ordered BiSbS0.5Te2Se0.5 (Cm, No. 8) by PBE+D3(BJ) => mixing enthalpy with respect to C2/m Bi2Sb2STe5 and C2/m Bi2Sb2SSe5 -0.576 meV per atom